Simulation summary

Compound & Space group & Theory & Shear modulus G [GPa] & Young's modulus E [GPa] \\
\hline
ZnAlPSe & R3m, no. 160 & r2SCAN meta-GGA & 41 & 104 \\
calcite-type InBO3 & - & r2SCAN meta-GGA & 77 & 202 \\
LiCN & Pnma, no. 62 & r2SCAN meta-GGA & 4 & 11 \\
In2BiAs & I-42d, no. 122 & r²SCAN+rVV10 & 22 & 57 \\
α-CsSO2F & Pnma, no. 62 & r2SCAN meta-GGA & 6 & 16 \\
Cu2CdSiSeS3 & Cm, no. 8 & r2SCAN meta-GGA & 30 & 79 \\
CoGaGe & Pnma, no. 62 & r2SCAN meta-GGA & 59 & 154 \\
A15 Mo3Ge & Pm-3n & r2SCAN meta-GGA & 128 & 329 \\
Sr2Ga3 & Cmcm, no. 63 & r2SCAN meta-GGA & 27 & 67 \\
Zr6C3O2 & C2/m, no. 12 & r2SCAN meta-GGA & 117 & 292 \\
ordered K1.5Li1.5P & R-3m, no. 166 & r2SCAN meta-GGA & 9 & 24 \\
TlGe3SbTe5 & R3m, no. 160 & r²SCAN+rVV10 & 25 & 61 \\